At the HSE06-D3(BJ)//r2SCAN+rVV10 with a CCSD(T) cluster correction level, the reaction SiH3(g) + Cl* → SiH3Cl(g) (abstraction by a radical) at a surface Si atom on Cl-covered Si(111) (1.15 nm² cell) (remark: not checked against measurements) shows an adsorption energy before reaction (negative if bound) of -0.16 eV, a reaction energy (from the separated reactants to the separated products) of -0.56 eV, a reaction energy (from the separated reactants to the adsorbed products, before desorption) of -0.89 eV and a desorption energy of the gaseous product of 0.32 eV. According to r2SCAN+rVV10, the ligand transfer O* + Hacac → O-H* + acac*, which hands acac to a top Si atom (originally bonded to 4 O) on amorphous SiO2 with 1.4 free OH groups per square nanometre (surface unit cell of 1.45 nm²) (remark: not checked against measurements; one patch of a glass that a learned potential made; the site is in a strained three-membered ring; the surface is metastable, as it has a lower form) has an adsorption energy before reaction (negative if bound) of -1.66 eV, a reaction energy (from the separated reactants to the product) of -1.22 eV and a reaction energy (from the separated reactants to the product, in the surface's lowest form found) of -1.56 eV.